Formula & Space group & System & Functional & Remark & IP [eV] \\
\hline
InZnVF6 & No. 149 & (11-20) face, 10.7 Å thin film & r²SCAN & - & 5.5 \\
ScInZnSe3 & No. 11 & (010) face, 7.8 Å thin film & HSEsol & - & 5.2 \\
silver gallium telluride & No. 160 & (11-20) face, 4.4 Å thin film & r²SCAN & - & 5.8 \\
B4CO4 & No. 82 & (110) face, 8.1 Å thin film & HSE & - & 7.9 \\
Rb3AuI2 & No. 139 & (100) face, 7.6 Å thin film & GGA-PBEsol & - & 4.8 \\
NbMo2Se6 & - & neutral Se vacancy (next to 1 Mo and 2 Nb) in a sheet, 27-atom host supercell & HSE06+SOC & doubtful & 5.7 \\
Hf2ZrSe6 & - & atomically thin sheet & r²SCAN & - & 6.0 \\
HfTiPt2Se8 & - & sheet & GGA-PBEsol & - & 5.3 \\
high-pressure uranium trioxide & - & (100) face, 7.8 Å thin film & r²SCAN & - & 7.6 \\
ordered AuBr0.5I0.5 & No. 101 & atomically thin sheet, 2L & DFT-LDA & doubtful & 4.5 \\
InGaBi2 & I-42d & (110) surface, 4.6 Å film & DFT-LDA & - & 4.5 \\
strontium zinc oxide & No. 166 & (11-20) face, 3.8 Å thin film & DFT-LDA & - & 5.7 \\
In5GaP6 & No. 5 & (100) face, 6.2 Å thin film & DFT-LDA & - & 5.4 \\
Rb2CdF2Cl2 & I4/mmm & (100) surface, 4.6 Å film & r²SCAN & - & 6.6 \\
LaCoC2 & No. 9 & (010) face, 13.5 Å thin film & GGA-PBEsol & - & 3.0 \\
Bi2SbGaTe6 & No. 6 & atomically thin sheet, 1-layer & MS-B86bl & - & 4.9 \\